Calculated properties

Within DFT (r2SCAN), B replacing Si at the interface between C49-TiSi₂(021) and Si(110) (1.19×10¹⁴ per cm²) (remark: the contact is strongly strained; the reference site may not be converged; an idealized interface; this method failed its lab check) is found to have a solute segregation energy ΔE_seg referenced to a bulk-like site in Si of -0.88 eV, an E_seg (bulk C49-TiSi₂ → interface) of -0.38 eV and a partitioning energy of the impurity between C49-TiSi₂ and Si, referenced to bulk Si of -0.50 eV.

Within r2SCAN with HSE06 band edges, the ZrC/Ge(110) contact (remark: this method failed its lab check) is found to have a Schottky barrier Φn of 0.49 eV and a Schottky barrier Φp of 0.16 eV.

body-centered cubic Ra(100) on a tetragonal Ba₄As₂O(001) substrate was studied in r2SCAN+rVV10, where its d_min (film–substrate) equals 3.32 angstrom and its potential step due to the interface dipole equals 0.59 eV.

Cl as an interstitial at the interface of Al(001) on Si(001) (1.69×10¹⁴ per cm²) was studied in DFT (r2SCAN) (remark: the contact is strongly strained; a lone dopant may differ; an idealized interface; this method failed its lab check), where its partitioning energy (bulk Al minus bulk Si) equals -1.07 eV.

Within DFT (r2SCAN), amorphous Mg₀.₆Sc₀.₄O₀.₈₇N₀.₂₂/GaN (remark: a learned potential made the glass) is found to have a density of the insulating layer of 3.226 g/cm³ and a gate dielectric optical permittivity ε_opt of 3.947.

Within r2SCAN+rVV10 with HSE06 band edges, the orthorhombic Sr₃P₄(010)/monoclinic Pb₂O₃(102̄) interface is found to have a band offset VBM(film) − VBM(substrate) of 0.70 eV and a band offset CBM(film) − CBM(substrate) of 0.22 eV.

a NiAl(110)/FeB-type TiSi(001) stack was studied in r2SCAN+rVV10, where its work of separation W_sep equals 2.86 J m-2, its interfacial work of adhesion (bounded above by 2γ of the metal) equals 2.86 J m-2, its angle of contact equals 64 degrees and its vertical distance across the interface equals 1.78 angstrom.

Within r2SCAN with HSE06 band edges, crystalline Nb₃WC₄/amorphous Al₂O₃, interfacial oxygen 2 nm⁻² (remark: a learned potential made the glass; doubtful) is found to have a Schottky barrier Φp of 3.144 eV.